TiVO3 (space group R-3, #148) | HSE06 | computed band gap E_g 1.38 eV